Simulation summary

A Zn atom (bonded to 4 O; 3.34 Å from the defect) at an O vacancy holding one H (charge -1; as H on metal; the missing O was bonded to 1 In, 1 Ga and 1 Zn; nearest metals Zn at 1.8 Å, In at 2.4 Å, Ga at 2.8 Å, In at 2.9 Å and Zn at 3.0 Å) in amorphous InGaZnO4 of low density (5.53 g/cm³) was studied in r2SCAN (remark: such values missed their lab check; a learned potential made the glass; metals trap two of the electrons, and in HSE06 such forms are almost never as stable as charge +1; includes a lasting rearrangement of the glass), where its quadrupole coupling C_Q of ⁶⁷Zn equals 27.5 MHz and its field-gradient asymmetry η equals 0.86.